Computed values

## YCu2O4 [I41/a], Lu substituting for Y, 1 in 4
PBEsol+SOC results
average DOS within approximately ±0.4 eV of the Fermi level: 0.396 states/eV per atom
total magnetization of the cell: 3.378 Bohr magnetons
largest local magnetic moment (spin contribution): 0.230 Bohr magnetons
largest single-atom μ_orb (magnitude): 0.009 Bohr magnetons

## SnGa2La5 [No. 140], neutral Sn on the Ga site, cell size N_atoms = 32
DFT-PBEsol results
average DOS within approximately ±0.4 eV of the Fermi level: 1.126 states/eV per atom

## InCrHf2 [No. 123], neutral Cr vacancy, cell size N_atoms = 32
TASK results
average DOS within approximately ±0.4 eV of the Fermi level: 0.586 states/eV per atom

## C14 Laves phase Cd2Ca, W incorporated on the Ca sublattice, substituted fraction x = 1/12
DFT (r2SCAN) results
average DOS within approximately ±0.4 eV of the Fermi level: 0.506 states/eV per atom

## Al3Ag4 [No. 71], neutral Ag vacancy (next to 6 Ag and 6 Al), cell size N_atoms = 35
HISS results
average DOS within approximately ±0.4 eV of the Fermi level: 0.237 states/eV per atom

## LaBaO [No. 129], Sr incorporated on the La sublattice, substituted fraction x = 1/8
DFT (r2SCAN) results
average DOS within approximately ±0.4 eV of the Fermi level: 1.008 states/eV per atom

## ZnPdNbTi [No. 99], neutral Pd vacancy, cell size N_atoms = 32
DFT-PBEsol results
average DOS within approximately ±0.4 eV of the Fermi level: 0.847 states/eV per atom

## K3WS4 [I-43m]
DFT (r2SCAN) results
average DOS within approximately ±0.4 eV of the Fermi level: 0.549 states/eV per atom

## InPdTiMg [No. 99], Co incorporated on the Pd sublattice, 25% Co-doped
BEEF-vdW results
average DOS within approximately ±0.4 eV of the Fermi level: 0.745 states/eV per atom

## MoTaSiC3 [No. 156]
DFT (LDA) results
average DOS within approximately ±0.4 eV of the Fermi level: 0.499 states/eV per atom

## MgY2Sn9 [P4/mmm], Hf substituting for Y, 1 in 4
AM05 results
average DOS within approximately ±0.4 eV of the Fermi level: 0.493 states/eV per atom

## Fe3LaBa2O9 [No. 164], neutral O vacancy (site 2 of 2), cell size N_atoms = 45
DFT (r2SCAN) results
average DOS within approximately ±0.4 eV of the Fermi level: 0.224 states/eV per atom
spin polarization near EF: -27.79 %
total magnetization of the cell: 38.74 Bohr magnetons
largest local magnetic moment (spin contribution): 3.760 Bohr magnetons

## La2Ir3CoSi4 [P-4m2], neutral Si vacancy (next to 2 Co, 2 Ir and 1 Si), 30-atom cell
hybrid DFT (HSE06) results
average DOS within approximately ±0.4 eV of the Fermi level: 0.348 states/eV per atom

## Ag3CuAl3 [I4mm]
hybrid DFT (HSE06) results
average DOS within approximately ±0.4 eV of the Fermi level: 0.228 states/eV per atom

## SnZnCu2SeTe3 [No. 8]
DFT (r2SCAN) results
average DOS within approximately ±0.4 eV of the Fermi level: 0.127 states/eV per atom

## Mn5Si3 [No. 193], Ga incorporated on the Si sublattice, substituted fraction x = 1/12
hybrid DFT (HSE06) results
average DOS within approximately ±0.4 eV of the Fermi level: 0.318 states/eV per atom
spin polarization near EF: -28.14 %
total magnetization of the cell: 62.27 Bohr magnetons
largest local magnetic moment (spin contribution): 3.651 Bohr magnetons

## SnAu2Y2 [No. 136]
HSE03 results
average DOS within approximately ±0.4 eV of the Fermi level: 0.386 states/eV per atom

## CuRu2O6 [No. 136], neutral Cu vacancy, cell size N_atoms = 36
DFT (r2SCAN) results
average DOS within approximately ±0.4 eV of the Fermi level: 0.543 states/eV per atom

## Sc2Ir [Fd-3m], Hf substituting for Sc (6-fold site), 1 in 16
DFT (r2SCAN) results
average DOS within approximately ±0.4 eV of the Fermi level: 0.757 states/eV per atom

## titanium trialuminide (TiAl3) [No. 139], Cd incorporated on the Ti sublattice (site 2 of 2), 25% Cd-doped
OFR2 results
average DOS within approximately ±0.4 eV of the Fermi level: 0.465 states/eV per atom

## BiRhCa [No. 62]
r²SCAN+SOC results
average DOS within approximately ±0.4 eV of the Fermi level: 0.586 states/eV per atom

## VZr3S8 [No. 166]
DFT-PBEsol results
average DOS within approximately ±0.4 eV of the Fermi level: 0.343 states/eV per atom
spin polarization near EF: 76.33 %
largest local magnetic moment (spin contribution): 0.993 Bohr magnetons

## SnCuPd2 [No. 123]
r²SCAN+D3(BJ) results
average DOS within approximately ±0.4 eV of the Fermi level: 0.449 states/eV per atom

## TaSe2 [C2/m]
HSE06+D3(BJ) results
average DOS within approximately ±0.4 eV of the Fermi level: 0.294 states/eV per atom

## WNbTiN3 [No. 174], neutral Ti vacancy, cell size N_atoms = 36
TASK results
remark: doubtful: the average over energy may be far from the value at the Fermi level itself, and can even change the other way
average DOS within approximately ±0.4 eV of the Fermi level: 0.131 states/eV per atom

## L12 InPt3, Ta incorporated on the In sublattice, substituted fraction x = 1/8
AM05 results
average DOS within approximately ±0.4 eV of the Fermi level: 0.620 states/eV per atom

## GaCo2Y2 [No. 127]
HISS results
remark: doubtful: it relaxed to a cell whose proportions differ from the given one's by over 8%
average DOS within approximately ±0.4 eV of the Fermi level: 0.412 states/eV per atom
spin polarization near EF: -11.98 %
largest local magnetic moment (spin contribution): 1.829 Bohr magnetons

## Rh3Ti5 [No. 193]
DFT (r2SCAN) results
average DOS within approximately ±0.4 eV of the Fermi level: 1.085 states/eV per atom

## InPd4La2Si3 [No. 115]
hybrid DFT (HSE06) results
average DOS within approximately ±0.4 eV of the Fermi level: 0.446 states/eV per atom

## Fe13Ge3 [No. 221], Pd incorporated on the Fe sublattice (site 4 of 4), 3.85% Pd-doped
DFT-PBEsol results
average DOS within approximately ±0.4 eV of the Fermi level: 0.869 states/eV per atom
spin polarization near EF: -4.27 %
total magnetization of the cell: 49.26 Bohr magnetons
largest local magnetic moment (spin contribution): 2.535 Bohr magnetons

## BaCuBi [P-6m2], neutral Bi vacancy, 24-atom cell
DFT-PBEsol results
average DOS within approximately ±0.4 eV of the Fermi level: 0.500 states/eV per atom

## Al8MgSr3 [No. 160]
DFT-PBEsol results
remark: doubtful
average DOS within approximately ±0.4 eV of the Fermi level: 0.551 states/eV per atom